According to r²SCAN+rVV10, an F atom (in F5W; bonded to W; one of 2 alike) of reacted WF6 (split into F5OW (with O from the slab, on Hf) and F (on Hf)) on bare monoclinic HfO2(001) (coverage 0.95 per nm²) (remark: the surface is metastable, as it has a lower form; other products may be lower) has a bond length F-W of 1.83 Å and a height above the adsorbate-free surface's top heavy atom of 3.0 Å.

According to r²SCAN, SiC in P6₃mc (4H, biaxial tension, εxx = εyy, σzz = 0, z ⊥ (0001)) has a biaxial modulus (at small strain) of 628 GPa.

At the LAK on r²SCAN geometries level, a Zn atom (neighbours O at 1.88, 1.94 and 1.95 Å; nearest metal Zn at 2.82 Å; 2.14 Å from the defect) at an O vacancy (charge +1; the missing O was bonded to 4 Zn; nearest metals Zn at 1.9 Å, Zn at 1.9 Å, Zn at 2.1 Å, Zn at 2.8 Å and Ga at 3.3 Å) in amorphous gallium zinc oxide with an atomic Ga:Zn ratio of 1:1 (remark: not checked against measurements; a learned potential made the glass; the isotropic part lacks core polarization; this form is never the stable one in HSE06) shows an isotropic ⁶⁷Zn hyperfine coupling of 10.0 MHz, a principal ⁶⁷Zn hyperfine value (smallest in size) of 6.1 MHz, a principal ⁶⁷Zn hyperfine value (middle in size) of 9.4 MHz and a principal ⁶⁷Zn hyperfine value (largest in size) of 14.5 MHz.

According to B2GP-PLYP-D3(BJ)//ωB97X-D3(BJ), the gas-phase dissociative ionization e⁻ + BMe(OH)2 → BMe(OH)⁺ + OH + 2 e⁻ (remark: not checked against measurements) has a thermochemical threshold energy at 0 K of 12.40 eV.

At the r²SCAN level, an O atom (neighbours Zn at 1.88 Å (which has 2 O), Zn at 1.89 Å (4 O), In at 2.14 Å (5 O); 3.3 Å from the defect) at an O vacancy (charge 0; the missing O was bonded to 2 In, 1 Ga and 1 Zn; nearest metals Zn at 1.5 Å, Ga at 1.6 Å, In at 2.3 Å, In at 2.6 Å and Zn at 3.8 Å) in InGaZnO₄ (amorphous, low density, 5.53 g/cm³) (remark: not checked against measurements; a learned potential made the glass; with the core hole its sign may differ) shows an initial-state O 1s binding-energy shift (relative to its element's mean in the defect-free film) of -0.21 eV and an initial-state O 1s binding-energy shift (relative to the same atom without the defect) of -0.26 eV.

According to optB88-vdW//rev-vdW-DF2, the (021) surface of ZrSi2 in Cmcm (outer planes as cut: Si/Zr/Zr/Si at depths of 0.0/0.7/0.9/1.6 Å, axes: 3.7 × 14.8 × 3.7 Å) (remark: not checked against measurements) has a surface energy (at mid-range chemical potentials) of 1.91 J/m2.

At the r²SCAN-D4//ωB97X-D3(BJ) level, gaseous SnHCl (name: chlorohydridotin) (remark: not checked against measurements) shows a vertical ionization energy of 9.12 eV, an adiabatic ionization energy (the cation is rearranged) of 8.60 eV, a vertical electron affinity of 1.38 eV, an adiabatic electron affinity of 1.53 eV and an anion vertical detachment energy of 1.59 eV.

According to r²SCAN+rVV10, Bi_6 on single-layer WSe₂ (prior to any reaction with the substrate) (remark: this method missed its lab check; the program warned about an electronic state) has an energy of the heaped or upright form less the flat-lying form of -2.12 eV.

According to r²SCAN, a Zn atom (neighbours O at 1.97, 1.97, 1.98, 2.17 and 2.27 Å; nearest metal Zn at 2.99 Å; 2.39 Å from the defect) at interstitial H (charge 0; as H on metal; nearest metals Zn at 1.7 Å, Zn at 2.4 Å, In at 2.8 Å, In at 3.1 Å and Zn at 3.2 Å) in amorphous indium zinc oxide with an atomic In:Zn ratio of 2:1 (remark: a learned potential made the glass; the structure isn't a minimum in HSE06; this form is never the stable one in HSE06) has a net s spin on the atom (in its PAW sphere) of -0.003 electrons, a net p spin on the atom (in its PAW sphere) of -0.003 electrons and a net d spin on the atom (in its PAW sphere) of 0.004 electrons.

According to r²SCAN+rVV10, ZrO₂ in the polar orthorhombic Pca2₁ phase with La on 12.5% of the cation sublattice, layered by filling adjacent cation planes ⊥ b in turn, and charge-compensating vacancies on 3.12% of O sites (unstressed Zr₂₈La₄O₆₂ supercell, single-domain, long axis labelled 1, positive 3 along the polarization relative to the fluorite parent phase) (remark: not checked against measurements; linear only in small strains) has an elastic constant C44 of 77 GPa, an elastic constant C55 of 60 GPa and an elastic constant C66 of 82 GPa.

According to harmonic transition-state theory on RPBE//rev-vdW-DF2, Ni(PF₃)₄* dissociation to Ni(PF₃)₃* + PF₃* on Si-precovered NiSi(111) (Ni/Si termination, 13.0 Si adatoms nm⁻²) (supercell area of 1.54 nm²) (remark: the surface itself rearranges; the search may have missed a lower arrangement of the layer) has a log10 of the backward rate constant in s⁻¹ (300 °C, per site at unit coverages) of 5.3 and a log10 of the reaction probability per collision from the gas (300 °C) of -17.1.

At the a collision-limit estimate on PBE0-D3(BJ) level, the gas-phase reaction MoCpMe(CO)3 → MoMe(CO)3 + Cp (remark: not checked against measurements) shows a log10 of an upper bound on the high-pressure rate constant in s⁻¹ (200 °C) of -22.5, a log10 of an upper bound on the high-pressure rate constant in s⁻¹ (300 °C) of -14.9 and a log10 of an upper bound on the high-pressure rate constant in s⁻¹ (400 °C) of -9.5.

At the ωB97M-V//ωB97X-D3(BJ) level, the CHCl⁻ + H dissociation channel of isolated CH₂Cl⁻ (remark: not checked against measurements) shows a dissociation energy at 0 K of 3.79 eV.

At the optB88-vdW//rev-vdW-DF2 level, cyclo-C(CHC)CH(O)CHCHCHCH adsorbed on Ru(101̄1) (remark: the same calculation in rev-vdW-DF2 missed its lab check) shows a formation energy (against CH4(g), H2O(g) and H2(g)) of 6.41 eV.

According to LAK on r²SCAN geometries, an In atom (bonded to 6 O; 3.75 Å from the defect) at an O vacancy holding one H (charge +1; as H on metal; the missing O was bonded to 2 In and 1 Ga; nearest metals Ga at 1.6 Å, In at 2.2 Å, In at 2.6 Å, In at 3.2 Å and In at 3.6 Å) in a-In–Ga–Zn–O with cation ratio In:Ga:Zn = 3:1:1 (remark: such values missed their lab check, which had only other elements; a learned potential made the glass) has a quadrupole coupling C_Q of ¹¹⁵In of -184 MHz.

According to PBEsol on HSE06 geometries, Mg on Si's site next to a vacancy of N in β-Si3N4 in P63/m (charge -2, spin 1/2, on the N site with 3 Si at a mean 1.73 Å, about Cs symmetry) has a net spin on all the Mg atoms of 0.08 electrons, a net spin on all the N atoms of 0.29 electrons and a net spin on all the Si atoms of 0.63 electrons.

According to optB88-vdW//rev-vdW-DF2, cyclo[CH2CH2CH2CH2CH2CH2] adsorbed on W(110) (remark: the same calculation in rev-vdW-DF2 missed its lab check on binding energies) has a harmonic free energy of adsorption at 10 Pa (200 °C) of 0.35 eV, a harmonic free energy of adsorption at 10 Pa (300 °C) of 0.58 eV and a harmonic free energy of adsorption at 10 Pa (400 °C) of 0.80 eV.

At the r²SCAN+rVV10 level, Hf-doped SrTiO₃ perovskite (6 Hf replacing Ti per 8 f.u.) (single quasi-random supercell, zero stress) (remark: not checked against measurements) shows an energy relative to 0.25 perovskite SrTiO3 + 0.75 perovskite SrHfO3 of 50.9 meV per formula unit.

At the rev-vdW-DF2 level, the reaction Ti(N(CH3)2)2Cl2* + Al* → Ti(N(CH3)2)2Cl* + AlCl* on Al-terminated γ-TiAl(110) (remark: this method missed its lab check) shows an activation barrier from the separately adsorbed reactants of 0.42 eV.

According to RPBE//r²SCAN+rVV10, the reaction Ti* + 4 F* + 2 CH4(g) → Ti vacancy + TiF2(CH3)2(g) + 2 HF(g) at a top Ti atom (originally bonded to 4 O and 2 F) on fluorinated anatase TiO₂(101) with an F coverage of 10.3 nm⁻² (1.16 nm² supercell) (remark: r2SCAN+rVV10 missed its lab check on which materials etch) has an overall reaction energy per atom removed of 5.49 eV.

According to harmonic transition-state theory on optB88-vdW//rev-vdW-DF2, the elementary step *AlF → *Al + *F on Mo(111) (remark: the same calculation in rev-vdW-DF2 missed its lab check on barriers) has a log10 of the forward rate constant in s⁻¹ (200 °C) of 8.7, a log10 of the forward rate constant in s⁻¹ (300 °C) of 9.4, a log10 of the forward rate constant in s⁻¹ (400 °C) of 9.9, a log10 of the backward rate constant in s⁻¹ (300 °C, per site at unit coverages) of 10.6 and a log10 of the reaction probability per collision from the gas (300 °C) of 0.0.

According to r²SCAN + T-matrix and Boltzmann transport, a substitutional Cl impurity at the N site in cubic BN (charge state +1, 1 unpaired electron, free-carrier scattering neglected, defect concentration 1 × 10²⁰ cm⁻³) (remark: this method missed its lab check on dopants that give free carriers; the defect's scattering is probably a little low; leaves out scattering by the defect's spin or reorientation) has a lattice thermal conductivity at 300 K (free paths limited by boundaries to 20 nm) of 53.6 W/(m K), a lattice thermal conductivity at 300 K (free paths limited by boundaries to 100 nm) of 125 W/(m K) and a lattice thermal conductivity at 300 K (free paths limited by boundaries to 1000 nm) of 235 W/(m K).

At the r²SCAN+rVV10 level, HfI₄ on bare C54-phase TiSi₂(001) (molecular adsorbate, areal density 0.64 nm⁻²) (remark: the thin slab distorts; the surface is metastable, as it has a lower form) shows a deformation energy of the surface of 0.44 eV, a deformation energy of the adsorbate of 3.20 eV, an interaction energy of the deformed adsorbate and surface of -8.49 eV, a nonlocal dispersion term of the adsorption energy of -0.90 eV, a zero-point energy change on adsorption of 0.01 eV and a highest harmonic wavenumber of the adsorbate of 169 cm-1.

At the HSE06 level, Ti in an interstitial position in wurtzite GaN (most stable configuration on the diffusion path) (remark: not checked against measurements) shows a relaxation volume (charge +3, Fermi level at the valence band top) of 16.4 Å³ and a relaxation volume (charge +3, Fermi level at the conduction band bottom) of 34.7 Å³.